DFT results

## 2×1 Si0.5Ge0.5(001) with an adlayer of hydrogen everywhere but the reacting site, band of the antisymmetric Si-H stretch of SiH3 bonded to Si (4 modes per cell) at the reacting site after the step Si2H6(g) → SiH3* + SiH3* (at the two atoms of one dimer (bare Si and bare Si)), 2.5 nm² cell
PBEsol results
remark: the product may have lower forms
harmonic wavenumber (intensity-weighted mean): 2142 cm-1